Simulation summary

[r2SCAN+rVV10] 2-atom Ti cluster on TiN(111) terminated by a complete F layer at the positions of the next N layer, lowest form found, including any reaction with the surface (remark: it reacts with the surface, and a lower structure may well be missing; an idealized termination): shortest Ti-Ti distance within the cluster = 2.70 Å, shortest distance to a surface F atom = 1.84 Å, net Bader charge on the cluster = 1.83 e, net Hirshfeld spin moment on the cluster = 1.6 μB, adhesion energy against the free cluster frozen in this shape (positive if bound) = 5.34 eV